First-principles data

According to SOGGA11, the point defect V_La[0] (next to 3 Pd and 4 Pt) in La4Pd3Pt [Pmm2, No. 25] (32-atom cell, from the pure elements) (remark: doubtful: it includes the strain energy of another functional's geometry) has a formation energy of 3.04 eV.
According to rMS-RPBEl, a (10-11) slab of AlB2-type B2Mg [P6/mmm, No. 191] (12.7 Å film) (remark: doubtful: it includes the strain energy of another functional's geometry) has a surface energy of 1.77 J/m2.
According to r²SCAN+rVV10, AgBa2O4 [I4/mmm, No. 139] has a density of states within about 0.2 eV of the Fermi level of 0.124 states/eV per atom.
According to DFT (PBEsol), the (100) surface of SrS3 [P-421m] (16.6 Å film) has an electron affinity of 4.08 eV.
According to DFT (PBEsol), AlNbTiW [F-43m, No. 216] has a lowest optical phonon at the zone centre (negative if imaginary) of 158.5 cm⁻¹.
At the r2SCAN meta-GGA level, a (10-11) slab of hexagonal OZr (7.8 Å film) shows a surface energy of 1.69 J/m2.
At the DFT (PBEsol) level, the point defect P_C (next to 3 Mo and 3 Nb) in AlC3Mo2Nb2 [P63/mmc, No. 194] (4.17% P) shows a density of states within about 0.4 eV of the Fermi level of 0.484 states/eV per atom.
According to DFT (PBEsol), a (110) slab of CuRh8 [I4/mmm, No. 139] (5.6 Å film) has a density of states within about 0.2 eV of the Fermi level of 1.445 states/eV per atom.